DFT results

rev-vdW-DF2 run on conversion of adsorbed HCOOH to adsorbed COOH plus adsorbed hydrogen on Ru(10-15) covered beforehand by 1.2 DMPD per nm², 1.69 nm² cell, dmpd: 2,4-dimethylpentadienyl finished: TS C···H distance (bond cleavage) = 1.19 Å, rigid-slab imaginary frequency at the first-order saddle point, given as a positive number = 219 cm-1, transition-state net Bader charge of the adsorbate = -0.49 e, ZPE correction to Ea,fwd = -0.08 eV
rev-vdW-DF2 run on CH3C(O)CHCCH2_ad → CH3C(O)CHCCH_ad + H_ad on the (010) facet of ScSi terminated by both Sc and Si (axis lengths c < a < b) finished: TS C···H distance (bond cleavage) = 1.95 Å, rigid-slab imaginary frequency at the first-order saddle point, given as a positive number = 603 cm-1, transition-state net Bader charge of the adsorbate = -2.46 e, ZPE correction to Ea,fwd = -0.18 eV